Calculated properties

Q: What does r²SCAN give for barium iron oxide (BaFeO4) (I41/a)?
A: The density is 4.61 g/cm^3, the energy above the convex hull of competing phases is 29 meV per atom and the cohesion energy is 4.87 eV per atom.

Q: What does r2SCAN+rVV10 give for potassium thallium telluride (KTlTe2) (I4/mcm)?
A: The net magnetization is 0.00 Bohr magnetons per atom.